Computed values

*CHNH → *CNH + *H over Pt(111)
functional: rev-vdW-DF2
C-H distance in the transition state (breaking bond): 1.40 Å
magnitude of the transition state's imaginary frequency (rigid slab): 649 cm-1
net Bader charge on the adsorbate in the transition state: -0.17 e
zero-point correction to the forward barrier: -0.17 eV

the reaction CHC(CF3)O* → CC(CF3)O* + H* on Rh(100)
functional: rev-vdW-DF2
C-H distance in the transition state (breaking bond): 1.56 Å
magnitude of the transition state's imaginary frequency (rigid slab): 764 cm-1
net Bader charge on the adsorbate in the transition state: -0.72 e
zero-point correction to the forward barrier: -0.16 eV

surface reaction CH3C(O)2CHC(CH)O* + O* ⟶ CH3C(O)2CHC(C)O* + OH* on the Ir(100) slab
functional: rev-vdW-DF2
C-H distance in the transition state (breaking bond): 1.40 Å
H-O distance in the transition state (forming bond): 1.27 Å
magnitude of the transition state's imaginary frequency (rigid slab): 1570 cm-1
net Bader charge on the adsorbate in the transition state: -2.01 e
zero-point correction to the forward barrier: -0.13 eV

the reaction Co(EtCp)2* → Co(cyclo[C(CHCH3)CHCHCHCH])(EtCp)* + H* on Si-terminated CoSi2(111) precovered with 6.1 Co per nm², 1.49 nm² cell
functional: rev-vdW-DF2
C-H distance in the transition state (breaking bond): 1.57 Å
magnitude of the transition state's imaginary frequency (rigid slab): 641 cm-1
net Bader charge on the adsorbate in the transition state: -0.13 e
zero-point correction to the forward barrier: -0.12 eV

cleavage of hydrogen from surface-bound CH3CH2CH3, with CH3CH2CH2 and H both staying adsorbed, on Mo5Si3(110) terminated by silicon
functional: rev-vdW-DF2
C-H distance in the transition state (breaking bond): 1.50 Å
magnitude of the transition state's imaginary frequency (rigid slab): 933 cm-1
net Bader charge on the adsorbate in the transition state: -0.29 e
zero-point correction to the forward barrier: -0.16 eV

elementary step cyclo[CCHCHCHCH]_ads → cyclo[CCCHCHCH]_ads + H_ads at the Al-terminated Ni2Al3(10-11) surface
functional: rev-vdW-DF2
remark: the barrier may be far too high, as the path may not begin at the reactant's lowest pose
C-H distance in the transition state (breaking bond): 1.65 Å
magnitude of the transition state's imaginary frequency (rigid slab): 1038 cm-1
net Bader charge on the adsorbate in the transition state: -2.62 e
zero-point correction to the forward barrier: -0.17 eV

the reaction Ru(acac)3* → Ru(CH3C(O)CHC(CH2)O)(acac)2* + H* on Ru(10-15) precovered with 5.9 O per nm², 1.69 nm² cell, acac: acetylacetonate
functional: rev-vdW-DF2
remark: the layer rearranges into a higher form than its reference, and a lower one may exist; the search may have missed a lower arrangement of the layer
C-H distance in the transition state (breaking bond): 1.48 Å
magnitude of the transition state's imaginary frequency (rigid slab): 932 cm-1
net Bader charge on the adsorbate in the transition state: -0.94 e
zero-point correction to the forward barrier: -0.14 eV

reaction Ni(Me-amd)2* → Ni(CH3NC(CH3)NCH2)(Me-amd)* + H* on Ni/Si-terminated NiSi(111) precovered with 3.9 I per nm², 1.54 nm² cell, Me-amd: N,N'-dimethylacetamidinate
functional: rev-vdW-DF2
remark: the barrier may be far too high, as the path may not begin at the reactant's lowest pose; the layer rearranges into a higher form than its reference, and a lower one may exist
C-H distance in the transition state (breaking bond): 1.67 Å
magnitude of the transition state's imaginary frequency (rigid slab): 874 cm-1
net Bader charge on the adsorbate in the transition state: -1.54 e
zero-point correction to the forward barrier: -0.15 eV

transfer of an H atom from adsorbed Mo((CH3)3CN)2(N(CH3)2)2 to the Mo(110) surface, giving Mo(CH3C(CH2)(CH3)N)((CH3)3CN)(N(CH3)2)2* + H*, with 14.3 Al atoms per nm² already adsorbed, supercell area of 1.75 nm²
functional: rev-vdW-DF2
C-H distance in the transition state (breaking bond): 1.49 Å
magnitude of the transition state's imaginary frequency (rigid slab): 1266 cm-1
net Bader charge on the adsorbate in the transition state: -3.05 e
zero-point correction to the forward barrier: -0.20 eV

reaction Ti(N(CH3)2)2Cl2* → Ti(CH3NCH2)(N(CH3)2)Cl2* + H* on Si/Ti-terminated C54-TiSi2(131) (axes a < b < c)
functional: rev-vdW-DF2
remark: the barrier may be too low, as DFT didn't follow the whole path; it probably has a faster way to split
C-H distance in the transition state (breaking bond): 2.03 Å
magnitude of the transition state's imaginary frequency (rigid slab): 463 cm-1
net Bader charge on the adsorbate in the transition state: -1.18 e
zero-point correction to the forward barrier: -0.19 eV

CCHCHCHCHC* → CCHCHCCHC* + H* on Al/Ru-terminated RuAl(110)
functional: rev-vdW-DF2
C-H distance in the transition state (breaking bond): 1.59 Å
magnitude of the transition state's imaginary frequency (rigid slab): 816 cm-1
net Bader charge on the adsorbate in the transition state: -2.09 e
zero-point correction to the forward barrier: -0.15 eV

reaction Ni(Me-amd)2* → Ni(CH3NC(CH3)NCH2)(Me-amd)* + H* on Al/Ni-terminated NiAl(110) precovered with 7.3 CH3 per nm², 1.64 nm² cell, Me-amd: N,N'-dimethylacetamidinate
functional: rev-vdW-DF2
remark: the barrier may be far too high, as the path may not begin at the reactant's lowest pose; the surface itself rearranges; the layer rearranges into a higher form than its reference, and a lower one may exist
C-H distance in the transition state (breaking bond): 1.67 Å
magnitude of the transition state's imaginary frequency (rigid slab): 691 cm-1
net Bader charge on the adsorbate in the transition state: -2.21 e
zero-point correction to the forward barrier: -0.14 eV